Ru(0001) with no preadsorbed species, band of the C-H stretch of CH3 bonded to N (the 5th highest in wavenumber of 7 such; 2 modes per cell) at the reacting site after the step Ta(NMe2)5 → Ta(NMe2)4* + NMe2*, slab model with a cell area of 1.0 nm²; r²SCAN+rVV10 (remark: not checked against measurements; the product may have lower forms); out-of-plane IR intensity per cell: 0.4 km/mol
hydroxylated (101) face of α-cristobalite SiO2 with 4.9 OH nm⁻² present as single silanols, band of the bend of OH bonded to Zn (one mode per cell) at the reacting site before the step Zn-O-H* + Hf(NMe2)4 → Zn-O-Hf(NMe2)3* + HNMe2 (earlier: ZnMe2 binds at O-H and loses Me as CH4, then H2O replaces the grafted group's Me with OH, releasing CH4), slab model with a cell area of 1.6 nm²; DFT-PBEsol (remark: not checked against measurements); out-of-plane IR intensity per cell: 16 km/mol
amorphous InGaZnO4 surface carrying 6.9 × 10¹⁴ OH/cm², band of the bend of OH bonded to Ga and In (the 2nd highest in wavenumber of 3 such; one mode per cell) at the reacting site after the step O-H* + O-SiH2(NEt2)* → (O)2SiH2* + HNEt2 (earlier: SiH2(NEt2)2 binds at O-H and loses NEt2 as HNEt2), slab model with a cell area of 1.2 nm²; r²SCAN+rVV10 (remark: not checked against measurements; one small patch, and a learned potential made the glass; the product may have lower forms); out-of-plane IR intensity per cell: 42 km/mol
Ir(111) with 0.25 ML of O in fcc hollows, (2×2), band of the O-H stretch of weakly hydrogen-bonded OH bonded to two Ir (one mode per cell) at the reacting site after the step RuCp2 → C10H9Ru* + H* (RuCp2 dissociates at a C-H bond of a ring), slab model with a cell area of 1.0 nm²; DFT-PBEsol (remark: not checked against measurements; the product may have lower forms); out-of-plane IR intensity per cell: 28 km/mol
Ge(100)-(2×1) with 0.5 ML SH and 0.5 ML H (one of each on every dimer, SH all on one side of the row), band of the rock of CH3 bonded to Si (mixed with the antisymmetric Si-C stretch of CH3 bonded to Si; bend of SH bonded to Ge; the 2nd highest in wavenumber of 3 such; 2 modes per cell) at the reacting site after the step S-H* + SiMe3(NMe2) → S-SiMe3* + HNMe2, slab model with a cell area of 1.3 nm²; r²SCAN+rVV10 (remark: not checked against measurements; the product may have lower forms); out-of-plane IR intensity per cell: 3.6 km/mol
β-Si3N4(0001) covered with NH2 (6.0 nm⁻²) and NH (6.0 nm⁻²), band of the bend of NH bonded to two Si (one mode per cell) at the reacting site before the step N-HfCl3* + N2H4 → N-HfCl2(NHNH2)* + HCl (earlier: HfCl4 binds at N-H and loses Cl as HCl), slab model with a cell area of 1.5 nm²; DFT-PBEsol (remark: not checked against measurements; rough, from few k-points); total in-plane IR intensity per cell (both components added): 160 km/mol
otherwise H-terminated Si(001)-2×1, band of the symmetric Si-H stretch of SiH3 bonded to Si (one mode per cell) at the reacting site after the step SiH3CH3(g) → SiH3* + CH3* (at the two atoms of one dimer (bare Si and bare Si)), slab model with a cell area of 2.4 nm²; DFT-PBEsol (remark: not checked against measurements; the product may have lower forms; rough, from few k-points); total in-plane IR intensity per cell (both components added): 11 km/mol
hydroxylated monoclinic HfO2(-111) slab carrying 2.3 bridging and 2.3 terminal OH groups per square nanometer, band of the bend of OH bonded to two Hf (the 2nd highest in wavenumber of 5 such; one mode per cell) at the reacting site before the step O-H* + RuCp2 → O-Ru(C5H5)* + CpH, slab model with a cell area of 1.3 nm²; DFT-PBEsol (remark: not checked against measurements); out-of-plane IR intensity per cell: 25 km/mol
bare Mo(110), band of the symmetric Mo-C stretch of CH2 bonded to C and two Mo (mixed with the skeletal bend at CH2 bonded to C and three Mo; one mode per cell) at the reacting site after the step Et* → CH2=CH2* + H* (earlier: Et is adsorbed alone), 1.1 nm² cell; rev-vdW-DF2 (remark: not checked against measurements; the product may have lower forms); out-of-plane IR intensity per cell: 0.0 km/mol
bare α-Al2O3(0001), band of the symmetric Si-C stretch of CH3 bonded to Si (mixed with the Al-O stretch of O bonded to three Al and Si; one mode per cell) at the reacting site after the step SiMe3(NMe2) → SiMe3* + NMe2*, 1.4 nm² cell; rev-vdW-DF2 (remark: not checked against measurements; other bonds also changed, which the equation doesn't show; the product may have lower forms); out-of-plane IR intensity per cell: 2.7 km/mol